Computed values

## ZnCe3S6 [Cmc2_1]
hybrid DFT (HSE06) results
largest magnitude of the magnetisation integrated over one Ce-centred atomic sphere: 0.97 Bohr magnetons

## Co2F5 [P-1]
hybrid DFT (HSE06) results
largest magnitude of the magnetisation integrated over one Co-centred atomic sphere: 3.14 Bohr magnetons
largest magnitude of the magnetisation integrated over one F-centred atomic sphere: 0.12 Bohr magnetons

## Al2MnCl8 [C2/c]
hybrid DFT (HSE06) results
largest magnitude of the magnetisation integrated over one Mn-centred atomic sphere: 4.51 Bohr magnetons

## InMgCu2S4 [I-42m]
hybrid DFT (HSE06) results
largest magnitude of the magnetisation integrated over one Cu-centred atomic sphere: 0.24 Bohr magnetons

## AgKRb2F5 [C2/m]
hybrid DFT (HSE06) results
largest magnitude of the magnetisation integrated over one Ag-centred atomic sphere: 0.57 Bohr magnetons

## potassium cobalt formate [C2/c]
hybrid DFT (HSE06) results
largest magnitude of the magnetisation integrated over one Co-centred atomic sphere: 2.67 Bohr magnetons

## CsMn4Cl9 [I41/a]
hybrid DFT (HSE06) results
largest magnitude of the magnetisation integrated over one Mn-centred atomic sphere: 4.45 Bohr magnetons

## Na2In2IrO6 [C2/m]
hybrid DFT (HSE06) results
largest magnitude of the magnetisation integrated over one Ir-centred atomic sphere: 0.55 Bohr magnetons

## FeBa2F6 [Cmce]
hybrid DFT (HSE06) results
largest magnitude of the magnetisation integrated over one Fe-centred atomic sphere: 3.45 Bohr magnetons
measured: FeBa2F6 (I4/mmm): ordered moment = 3.46 μB (for Fe, 4.2 K)

## VMg2O4 [I4_1/amd]
hybrid DFT (HSE06) results
largest magnitude of the magnetisation integrated over one V-centred atomic sphere: 0.76 Bohr magnetons

## MoIr2Si [P4/mmm]
hybrid DFT (HSE06) results
largest magnitude of the magnetisation integrated over one Mo-centred atomic sphere: 0.98 Bohr magnetons

## Na2Mn2(C2O4)3·2H2O [P2_1/c]
hybrid DFT (HSE06) results
largest magnitude of the magnetisation integrated over one Mn-centred atomic sphere: 4.26 Bohr magnetons

## MnZn3F8 [Cm]
hybrid DFT (HSE06) results
largest magnitude of the magnetisation integrated over one Mn-centred atomic sphere: 4.12 Bohr magnetons

## CrBi3O7 [C222_1]
hybrid DFT (HSE06) results
largest magnitude of the magnetisation integrated over one Cr-centred atomic sphere: 2.17 Bohr magnetons
largest magnitude of the magnetisation integrated over one O-centred atomic sphere: 0.27 Bohr magnetons

## Li2PbMnBr6 [R3]
hybrid DFT (HSE06) results
largest magnitude of the magnetisation integrated over one Mn-centred atomic sphere: 4.56 Bohr magnetons

## Ti2Sn(PO4)3 [R-3c]
hybrid DFT (HSE06) results
largest magnitude of the magnetisation integrated over one Ti-centred atomic sphere: 0.37 Bohr magnetons

## V2CrRb3O8 [P-3m1]
hybrid DFT (HSE06) results
largest magnitude of the magnetisation integrated over one Cr-centred atomic sphere: 2.44 Bohr magnetons

## NbSr2O4 [I4/mmm]
hybrid DFT (HSE06) results
largest magnitude of the magnetisation integrated over one Nb-centred atomic sphere: 0.27 Bohr magnetons

## Li2MnFeB2O6 [Cc]
hybrid DFT (HSE06) results
largest magnitude of the magnetisation integrated over one Mn-centred atomic sphere: 4.13 Bohr magnetons
largest magnitude of the magnetisation integrated over one Fe-centred atomic sphere: 3.37 Bohr magnetons

## KNiIrBr6 [P312]
hybrid DFT (HSE06) results
largest magnitude of the magnetisation integrated over one Ni-centred atomic sphere: 1.65 Bohr magnetons

## U2KCs2O7 [Cmcm]
hybrid DFT (HSE06) results
largest magnitude of the magnetisation integrated over one U-centred atomic sphere: 0.82 Bohr magnetons

## NbCa3O6 [P2_1/c]
hybrid DFT (HSE06) results
largest magnitude of the magnetisation integrated over one O-centred atomic sphere: 0.27 Bohr magnetons

## Rh3Fr2Se4 [Fmmm]
hybrid DFT (HSE06) results
largest magnitude of the magnetisation integrated over one Rh-centred atomic sphere: 0.76 Bohr magnetons
largest magnitude of the magnetisation integrated over one Se-centred atomic sphere: 0.10 Bohr magnetons

## orthorhombic YFO [Pnma]
hybrid DFT (HSE06) results
largest magnitude of the magnetisation integrated over one Fe-centred atomic sphere: 3.99 Bohr magnetons